Crystal	Method	Remark	E$_a$ along the proposed path (from separately adsorbed reactants) [eV]
MoO$_2$I$_2$* + Si* → MoO$_2$I* + SiI* on Mo(111)	r2SCAN+rVV10//rev-vdW-DF2	the same calculation in rev-vdW-DF2 missed its lab check; a bond is so stretched that an adsorbate may be little more than its pieces; no saddle, and the path may rise further; a reactant or product has no intact minimum	1.45